MnCo (space group Imma); DFT (r2SCAN); net moment: 2.6 μB/atom
CaFe2(P2O7)2 (space group P-1); r2SCAN+U; Curie temperature: 31 K; mean field temperature: 47 K; Curie Weiss temperature: -57 K; magnon bandwidth: 5.4 meV
Co2Ni3 (space group R-3m); DFT (r2SCAN); states at the Fermi level per eV per atom of its element (Co 3d): 0.96; states at the Fermi level per eV per atom of its element (Ni 3d): 0.82
TaNbCrFe (space group P4mm); DFT (r2SCAN); sizes of spin moments (with spin-orbit coupling, Ta): 0.27 μB; sizes of spin moments (with spin-orbit coupling, Nb): 0.33 μB; sizes of spin moments (with spin-orbit coupling, Cr): 0.45 μB; sizes of spin moments (with spin-orbit coupling, Fe): 1.68 μB; net spin moment (with spin-orbit coupling): 1.07 μB per formula unit
Mg4Pd2Ag (space group R-3m); DFT (r2SCAN); states at the Fermi level per eV per atom of its element (Pd 4d): 0.11; states at the Fermi level per eV per atom of its element (Ag 4d): 0.028
CsYZnSe3 (space group Cmcm); r2SCAN+rVV10; hole mass (along a): 0.27 m_e; hole mass (along c): 2.1 m_e; hole mass (along b): 4.3 m_e
Y4PtTe2Se (space group P2/m); r2SCAN+rVV10; mean interband ε2 from 800 to 2500 nm: 16
TaSe2 (space group R-3m); r2SCAN+rVV10; bulk modulus: 42 GPa; vs experimental value: TaSe2 (phase not stated): bulk modulus 44 GPa
Sr6SnO8 (space group Fm-3m); GW (G0W0@r2SCAN); calculated least direct gap: 4.68 eV; quasiparticle weight at valence top: 0.76; quasiparticle weight at conduction bottom: 0.85; calculated band gap with spin-orbit coupling: 4.61 eV; calculated least direct gap with spin-orbit coupling: 4.66 eV
RbCuSe4 (space group P212121); r2SCAN+rVV10; mean Bader basin volume (Rb): 26.8 Å³; mean Bader basin volume (Cu): 14.9 Å³; mean Bader basin volume (Se): 29.3 Å³
Sn2I3Br (space group P-3m1); r2SCAN+rVV10; band centre from the valence band top (filled shells, Br 4p): -2.74 eV
Ni4Rh7Ir (space group P-1); DFT (r2SCAN); site moments (Ir): 0.24 μB
Ag2MoO4 (space group Fd-3m); GW (G0W0@r2SCAN); quasiparticle weight at valence top: 0.74; quasiparticle weight at conduction bottom: 0.81
MnAlIrO6 (space group P-31c); r2SCAN+U; nearest neighbours (Al–O): 1.88 Å; nearest neighbours (Ir–O): 1.94 Å; nearest neighbours (Mn–O): 1.96 Å
PdPt5B3 (space group C2/m); DFT (r2SCAN); unscreened plasma energy of free electrons: 4.99 eV; least unscreened plasma energy over polarisations: 3.30 eV; lowest plasmon: 20.22 eV; sunlight absorbed by an opaque piece: 48 %; daylight through a 10 nm film: 29 %; width of hyperbolic range: 0.00 eV
RaSrTe2 (space group R-3m); r2SCAN+rVV10 shifted to the HSE06 gap; refractive index at long wavelengths: 2.31; electronic permittivity: 5.34; refractive index at 589 nm: 2.49; birefringence at long wavelengths: 0.012; birefringence at 589 nm: 0.023; onset of direct absorption at 1 per μm: 2.95 eV